Simulation summary

crystal; method; remark; result
hexagonal TaSi2(10-10)/tetragonal Sr3Ti2O7(001); r2SCAN+rVV10; -; "shortest distance across 1.95 Å; interface dipole 2.41 eV"
I-42d AgInS2(110) on Pm-3m Ca3SnO(110); r2SCAN+rVV10; -; "work of separation 1.60 J/m²; shortest distance across 2.63 Å; interface dipole 2.70 eV"
InAs–GaSb0.3125As0.6875 heterointerface grown on InP(001); HSE06+SOC; -; "electron barrier from the first layer into the second 0.484 eV; hole barrier from the first layer into the second -0.175 eV; calculated first layer's gap 0.319 eV; calculated second layer's gap 0.628 eV"
Fm-3m ThN(100) on P21 HfZrO4(001) [ferroelectric hafnia (100)]; r2SCAN+rVV10; this method failed a lab check: work of separation; work of separation 2.65 J/m²
P213 PtAl(110) on Pnnm PtGe2(110); r2SCAN+rVV10; -; "work of separation 2.40 J/m²; shortest distance across 2.41 Å; contact potential 0.35 eV"
orthorhombic Co2Si(101)/monoclinic MgMoO4(110); r2SCAN+rVV10; this method failed a lab check: work of separation; work of separation 1.16 J/m²
cubic PdCu3(100)/hexagonal CdSe(11-20); r2SCAN+rVV10; this method failed a lab check: work of separation; work of separation 1.55 J/m²
Pd(111) on Y2Si2O7(110) (thortveitite structure); r2SCAN+rVV10; this method failed a lab check: a work of adhesion's change between two substrates; "work of separation 1.09 J/m²; work of adhesion (at most twice the metal's surface energy) 1.09 J/m²; contact angle 115 degrees"
a-Sc0.6Ti0.4O1.24N0.31 in contact with GaN; dielectric-dependent PBE0; a learned potential made the glass; calculated insulator gap 4.018 eV
VNi2Ga on c-BN(110); DFT (r2SCAN); -; interface energy 3.55 J/m²
cubic Y2Ti2O7(110)/tetragonal Ga2AsP(100) [zincblende (110)]; r2SCAN+rVV10; -; "work of separation 0.47 J/m²; shortest distance across 1.98 Å; interface dipole -1.78 eV"
hexagonal YCu5(11-21)/monoclinic Pt5Se4(001); r2SCAN+rVV10; -; "work of separation 2.27 J/m²; shortest distance across 2.38 Å; contact potential -1.41 eV"
cubic NbN(100)/cubic SrTiO3(100); r2SCAN+rVV10; -; "shortest distance across 2.08 Å; interface dipole -0.63 eV"
antimonene/In2Se3-tet heterobilayer; r2SCAN+rVV10; -; "binding energy 11.60 meV/Å²; spacing 3.671 Å; interface dipole -0.041 eV"
a-La0.6Zr0.4O1.7 in contact with SiGe3; r2SCAN with hybrid band edges; "a learned potential made the glass; this method failed its lab check"; "electron barrier 2.551 eV; hole barrier 2.181 eV"
a-SiO1.22N0.52 in contact with SiGe; dielectric-dependent PBE0; "a learned potential made the glass; this method failed its lab check"; calculated insulator gap 6.575 eV